{"formula": "TiTaNbC3", "sg": "Imm2", "case": "(010) surface, 6.7 Å film", "xc": "DFT (PBE)", "work function [eV]": 3.5}
{"formula": "MgTaN₂ (110) surface", "sg": "P4/mmm, No. 123", "case": "4.4 Å film", "xc": "DFT (r2SCAN)", "work function [eV]": 2.3}